{"formula": "CpH/Ir(211)", "xc": "rev-vdW-DF2", "nearest-neighbour C_ads–Ir_surf distance [angstrom]": 2.17, "d_max(C-C) within the adsorbate [angstrom]": 1.52}
{"formula": "Be-doped rocksalt ZnO with 4.17% of the cation sites substituted", "case": "no applied stress, one SQS realization with cell contents Zn46Be2O48", "xc": "HSE06 on r2SCAN+rVV10 geometries", "remark": "this method missed its lab check", "calculated bandgap energy (counting any defect levels) [eV]": 2.86}
{"formula": "gas-phase dissociation SbH2(iPr) → SbH(iPr) + H", "xc": "r2SCAN-D4//ωB97X-D3(BJ)", "remark": "not checked against measurements", "bond dissociation energy at 0 K [eV]": 2.73}
{"formula": "the aqueous cleavage of the Sn-O bond of Sn(OH)3-OSn(OH)3 (a cluster model of SnO2) by OH⁻", "case": "2 further explicit waters, etchant at 1 mol/L, hydrolysis", "xc": "ωB97M-V/SMD//B3LYP-D4", "remark": "this method missed its lab check; includes the metal's uptake of water; the metal may hold too few waters; forms with a further bridge, which can be much lower, were left out", "electronic energy of the reactant complex relative to the isolated reactants [kJ/mol]": -220.1, "electronic energy change from isolated reactants to the transition state for tin–oxygen bond cleavage [kJ/mol]": -177.9, "product complex (PC) electronic energy relative to infinitely separated reactants [kJ/mol]": -183.9}
{"formula": "model SiOCH: methylated a-SiO2, 2.8 Si-CH3 nm⁻², 1.4 OH nm⁻²", "case": "reaction C-H* + RuO4 → C-(RuO4·H)*, 1.45 nm² of surface per supercell", "xc": "HSE06-D3(BJ)//r2SCAN+rVV10", "remark": "r2SCAN+rVV10 missed its lab check on barriers; a lower, reacted state exists; one patch of a glass that a learned potential made; the slab may have a lower form", "activation barrier from the adsorbed state [eV]": 1.30}
{"formula": "step from cyclo[C(C(C)(CH3))CHCHC(C)CHCH]* and O* (initial state) to cyclo[C(C(C)(CH3))CHCC(C)CHCH]* and OH* (final state) on the Ru(10-11) facet", "xc": "RPBE//rev-vdW-DF2", "E_act vs. separately adsorbed reactants [eV]": 1.67}
{"formula": "the reaction MoCl5(g) + 5/2 chd(g) → Mo(s) + 5/2 C6H6(g) + 5 HCl(g)", "case": "chd: 1,3-cyclohexadiene", "xc": "optB88-vdW//rev-vdW-DF2", "remark": "this method missed its lab check, putting depositions too far uphill", "ΔE_elec of reaction [eV]": 0.46, "ΔG_rxn (200 °C, each gas at 1 bar) [eV]": -2.38, "ΔG_rxn (300 °C, each gas at 1 bar) [eV]": -2.88, "ΔG_rxn (400 °C, each gas at 1 bar) [eV]": -3.37}
{"formula": "a-Al2O3 (7.2 OH/nm²)", "case": "full inhibitor layer of 1,2-ethanedithiol (bound by ethanedithiol + OH* → C2H5S2* + H2O), 1.11 nm² supercell, coverage of 2.7 molecules/nm²", "xc": "r2SCAN+rVV10", "remark": "one patch of a glass that a learned potential made; the full layer is unfavourable at 200 °C and 100 Pa; the slab has a lower form", "⟨d(S–Al)⟩ for bonds to the surface [angstrom]": 2.36, "mean Bader charge summed over the atoms of a molecule's largest adsorbed fragment [e]": -0.76, "μ_cell(inhibited) − μ_cell(uninhibited), positive for the positive end outward [e Å]": -0.38}
{"formula": "SiCl3N(CH3)2 adsorbed on Si-terminated C54-TiSi2(111)", "xc": "r2SCAN+rVV10//rev-vdW-DF2", "remark": "the same calculation in rev-vdW-DF2 missed its lab check", "adsorption energy ΔE_ads (exothermic negative) [eV]": -0.67, "E_f vs. CH4(g), NH3(g), SiH4(g), HCl(g) and H2(g) [eV]": -1.68}
{"formula": "bare tungsten(110)", "case": "tetrakis(tert-butoxo)hafnium adsorbed on a full inhibitor layer of acetylacetone (enol) (bound by Hacac → C5H7O2* + ½ H2; 2.7 per nm²), 1.48 nm² surface unit cell, gas-phase pressure of 10 Pa", "xc": "transition-state theory on rev-vdW-DF2//r2SCAN+rVV10", "remark": "not checked against measurements; with estimated vibrations", "log10 of the equilibrium fractional coverage by the intact molecule at 250 °C, ignoring reactions": -11.0}
{"formula": "wet-etch step in which aqueous H2O2 breaks the Ge-O bond of the GeO2 cluster model Ge(OH)F2-OGe(OH)3 while keeping its own O-O bond", "case": "3 additional explicit water molecules, 1 M etchant, associative mechanism", "xc": "r2SCAN-D4/SMD//B3LYP-D4", "remark": "this method missed its lab check", "effective activation Gibbs energy at 25 °C (maximum rise above the lowest preceding minimum, reactants included) [kJ/mol]": 26.6, "per-bond log10 TST rate (rate in s⁻¹) for 1 M etchant at T = 25 °C": 8.1}
{"formula": "gaseous GaCl(NH3)", "case": "name: amminechlorogallium", "xc": "binary-encounter-Bethe (BEB) theory on Hartree-Fock orbitals with an ωB97M-V threshold", "remark": "not checked against measurements", "total electron-impact ionization cross section Q_ion(70 eV) [Å²]": 9.77, "total electron-impact ionization cross section Q_ion(100 eV) [Å²]": 9.38, "total electron-impact ionization cross section Q_ion(200 eV) [Å²]": 7.42, "total electron-impact ionization cross section Q_ion(500 eV) [Å²]": 4.47, "total electron-impact ionization cross section Q_ion(1000 eV) [Å²]": 2.78}
{"formula": "(2×1) Si(001) with H termination everywhere else", "case": "band of the scissor of SiH2 bonded to Cl and Ge (one mode per cell) at the reacting site after the step SiH2Cl2(g) → SiH2Cl* + Cl* (at neighbouring atoms of two dimers in one row (bare Ge and bare Ge)), computational cell 2.4 nm² in area", "xc": "rev-vdW-DF2", "remark": "not checked against measurements; the product may have lower forms", "IR intensity per cell with the field normal to the surface [km/mol]": 9.0}
{"formula": "clean (100) facet of MgO", "case": "etch step *OH + *OH → *O + H2O(g) (H2O forming from OH and a neighbouring OH; once the site has reacted with 2 HF), simulation box with 1.41 nm² in-plane area", "xc": "RPBE//r2SCAN+rVV10", "remark": "not checked against measurements; the initial surface may have a lower form", "reaction energy ΔE with the products at infinite separation [eV]": 0.53, "reaction energy (to the adsorbed products, before desorption) [eV]": -0.45}
{"formula": "the gas-phase dissociation Pt(CO)2(NH3)⁻ (in loosely held pieces) → Pt(CO)(NH3)⁻ + CO", "xc": "ωB97M-V//ωB97X-D3(BJ)", "remark": "not checked against measurements", "dissociation energy D_0 [eV]": 0.93}
{"formula": "the reaction CH3CCH* → CH3CC* + H* on Si-terminated TaSi2(10-12)", "xc": "rev-vdW-DF2", "remark": "not checked against measurements", "energy change of the surface reaction, each species adsorbed on its own [eV]": -0.09}
{"formula": "amorphous-phase InGaZnO4", "case": "O atom (bonded to 1 In and 2 Ga; 4.00 Å from the defect) at an O vacancy holding two H (charge 0; as two H on metals; the missing O was bonded to 2 In and 1 Zn; nearest metals In at 2.0 Å, In at 2.4 Å, Zn at 3.2 Å, Ga at 3.3 Å and Ga at 3.6 Å)", "xc": "r2SCAN", "remark": "not checked against measurements; a learned potential made the glass; with the core hole its sign may differ", "initial-state O 1s core-level binding energy shift relative to the O average in the defect-free film [eV]": -0.02, "initial-state O 1s core-level binding energy shift relative to the same atom in the defect-free structure [eV]": -0.05}
{"formula": "amorphous InGaZnO_x (In/Ga/Zn molar ratio 2/2/1)", "case": "Ga atom (bonded to 4 O; 2.17 Å from the defect) at interstitial H (charge +1; as a hydroxyl; nearest metals Ga at 2.2 Å, Ga at 2.5 Å, Ga at 2.7 Å, In at 2.8 Å and Ga at 3.3 Å)", "xc": "LAK on r2SCAN geometries", "remark": "such values missed their lab check; a learned potential made the glass", "⁷¹Ga C_Q [MHz]": 12.9}
{"formula": "anatase TiO2 with 4 Ta for Ti and 1 Ti vacancy in 12 formula units", "case": "lowest arrangement found, stress-free, space group P1", "xc": "r2SCAN+rVV10", "remark": "not checked against measurements", "average Ti bond length [angstrom]": 1.949, "shortest bond distance involving titanium [angstrom]": 1.794, "effective co-ordination number of titanium": 5.8, "largest deviation of Ti from its ideal lattice site [angstrom]": 0.19, "average Ta bond length [angstrom]": 1.955, "shortest bond distance involving tantalum [angstrom]": 1.837}
{"formula": "hexagonal gallium nitride", "case": "Sb_N, ground-state configuration in each charge state", "xc": "HSE06", "remark": "not checked against measurements", "thermodynamic transition level ε(+1/0) relative to the valence band maximum at a hydrostatic volumetric strain of -1.5% [eV]": 1.027, "thermodynamic transition level ε(+1/0) relative to the valence band maximum at a hydrostatic volumetric strain of +1.5% [eV]": 0.997, "defect level E(+1/0) − E_v, (001) biaxial strain of -2% [eV]": 1.072, "defect level E(+1/0) − E_v, (001) biaxial strain of +2% [eV]": 1.039, "ε(+1/0) − E_VBM for the lowest-energy orientation under [100] uniaxial stress at -1% strain [eV]": 1.036, "ε(+1/0) − E_VBM for the lowest-energy orientation under [100] uniaxial stress at +1% strain [eV]": 1.008}
{"formula": "Lu2Pt", "sg": "Pnma", "case": "r2SCAN structure, axes b < a < c", "xc": "HSE06", "v_F (Fermi-surface average) [×10⁵ m/s]": 3.21}
{"formula": "decomposition of adsorbed RhH(PF3) to adsorbed RhH and adsorbed PF3 on the Rh(111) surface", "xc": "optB88-vdW//rev-vdW-DF2", "remark": "this method puts whole depositions too far uphill; a ligand is bound by another atom than usual", "energy change of the surface reaction, each species adsorbed on its own [eV]": 0.07}
{"formula": "gas-phase dissociation Ta(NEt)F3⁻ → Ta(NEt)F2⁻ + F", "xc": "ωB97M-V//ωB97X-D3(BJ)", "remark": "not checked against measurements", "dissociation energy D_0 [eV]": 5.72}
{"formula": "the coincidence interface of Mo(110) with Ru(0001)", "case": "matched at 15:16 surface cells, rotated by 24.7°, Ru strained by 3% and 0.9%", "xc": "RPBE", "remark": "the same calculation in r2SCAN missed its lab check; an idealized interface", "work of adhesion [J/m2]": 4.21}